Simulation summary

Hf3Nb2C4 (space group No. 12) / MS-B86bl (remark: doubtful: it includes the strain energy of another functional's geometry) / heat of formation: -0.85 eV atom⁻¹
MgAu2SiSe4 (space group I-42m) / DFT-HSE06 / heat of formation: -0.47 eV atom⁻¹